First-principles data

* yttrium chromite [R-3c, No. 167]: DFT-HSE06 computed lowest direct band-gap energy E_dir 4.576 eV, maximum local spin moment 2.831 μ_B [observed: YCrO3 (orthorhombic perovskite, Pnma): ordered moment = 3 μB (for Cr, neutron diffraction)]